| compound | system | theory | remark | result |
|---|---|---|---|---|
| aqueous-phase conversion of [Co(SO4)(H2O)5]⁺ to [Co(SO4)(OH)(H2O)4] with release of H⁺ | ligand, in any protonation state: sulfate | PBE0-D3(BJ)/SMD//B3LYP-D4 with 12 explicit outer waters | the same calculation in ωB97M-V/SMD missed its lab check; the method's mean absolute error on like measurements is 2.2 log units | pK_a at 25 °C 4.1 |
| acid dissociation [Pt(SO4)(H2O)3] ⇌ [Pt(SO4)(OH)(H2O)2]⁻ + H⁺ in water | ligand, in any protonation state: sulfate | DLPNO-CCSD(T)/CBS//B3LYP-D4 plus ωB97M-V/SMD solvation with no outer waters and a literature proton hydration energy | the same calculation in ωB97M-V/SMD missed its lab check; the method's mean absolute error on like measurements is 4.4 log units | pK_a at 25 °C 3.0 |
| formation of [As(C2H4NO2)(OH)3]⁻ from [As(C2H4NO2)(OH)2] and H2O in aqueous solution with release of H⁺ | ligand, in any protonation state: glycinate | r2SCAN-D4/SMD//B3LYP-D4 with no outer waters and a literature proton hydration energy | the same calculation in ωB97M-V/SMD missed its lab check; the method's mean absolute error on like measurements is 4.0 log units | pK_a at 25 °C 8.6 |
| dissociation of [La(C2H6O7P2)(H2O)6]⁺ into [La(C2H5O7P2)(H2O)5], H2O and H⁺ in water | ligand, in any protonation state: 1-hydroxyethane-1,1-diphosphonate | LC-ωPBE-D3(BJ)/SMD//B3LYP-D4 with no outer waters and a literature proton hydration energy | the same calculation in ωB97M-V/SMD missed its lab check; the method's mean absolute error on like measurements is 4.1 log units | pK_a at 25 °C 7.0 |
| the aqueous equilibrium [Au(C2O4)(H2O)2]⁺ ⇌ [Au(C2O4)(OH)(H2O)] + H⁺ | ligand, in any protonation state: oxalate | ωB97M-V/SMD//B3LYP-D4 with no outer waters and a literature proton hydration energy | this method missed its lab check; the method's mean absolute error on like measurements is 4.1 log units | pK_a at 25 °C -9.5; ΔG°_rxn(25 °C) -54.2 kJ/mol |
| aqueous-phase conversion of [Sn(H3SiO4)(H2O)3]⁺ to [Sn(H3SiO4)(OH)(H2O)2] with release of H⁺ | ligand, in any protonation state: silicate | r2SCAN-D4/SMD//B3LYP-D4 with 12 explicit outer waters | the same calculation in ωB97M-V/SMD missed its lab check; the method's mean absolute error on like measurements is 2.6 log units | pK_a at 25 °C 2.0 |
| aqueous acid–base equilibrium [Cd(C3H2O4)(H2O)6] ⇌ [Cd(C3H2O4)(OH)(H2O)4]⁻ + H⁺ + H2O | ligand, in any protonation state: malonate | ωB97M-V/SMD//B3LYP-D4 with 12 explicit outer waters | this method missed its lab check; the method's mean absolute error on like measurements is 1.6 log units | pK_a at 25 °C 8.0; ΔG°_rxn(25 °C) 45.6 kJ/mol |
| ionization of neutral Ag(C2H4NO2)(H2O)3 in water yielding the Ag(C2H4NO2)(OH)⁻ anion, H⁺ and 2 H2O | ligand, in any protonation state: glycinate | LC-ωPBE-D3(BJ)/SMD//B3LYP-D4 with no outer waters and a literature proton hydration energy | the same calculation in ωB97M-V/SMD missed its lab check; the method's mean absolute error on like measurements is 4.1 log units | pK_a at 25 °C 10.4 |
| acid dissociation [Sc(C2H5O7P2)(H2O)4] ⇌ [Sc(C2H5O7P2)(OH)(H2O)3]⁻ + H⁺ in water | ligand, in any protonation state: 1-hydroxyethane-1,1-diphosphonate | PBE0-D3(BJ)/SMD//B3LYP-D4 with 12 explicit outer waters | the same calculation in ωB97M-V/SMD missed its lab check; the method's mean absolute error on like measurements is 2.2 log units | pK_a at 25 °C 1.3 |
| acid dissociation [Sn(SO4)(H2O)3] ⇌ [Sn(SO4)(OH)(H2O)2]⁻ + H⁺ in water | ligand, in any protonation state: sulfate | LC-ωPBE-D3(BJ)/SMD//B3LYP-D4 with no outer waters and a literature proton hydration energy | the same calculation in ωB97M-V/SMD missed its lab check; the method's mean absolute error on like measurements is 4.1 log units | pK_a at 25 °C 5.6 |
| dissociation of [Hg(C3H3O4)(H2O)4]⁺ into [Hg(C3H3O4)(OH)(H2O)2], H2O and H⁺ in water | ligand, in any protonation state: malonate | r2SCAN-D4/SMD//B3LYP-D4 with 12 explicit outer waters | the same calculation in ωB97M-V/SMD missed its lab check; the method's mean absolute error on like measurements is 2.6 log units | pK_a at 25 °C 2.2 |
| [Pt(C6H5N3)(H2O)3]²⁺(aq) ⇌ [Pt(C6H5N3)(OH)(H2O)2]⁺(aq) + H⁺(aq) | ligand, in any protonation state: benzotriazole | r2SCAN-D4/SMD//B3LYP-D4 with 12 explicit outer waters | the same calculation in ωB97M-V/SMD missed its lab check; the method's mean absolute error on like measurements is 2.6 log units | pK_a at 25 °C 2.6 |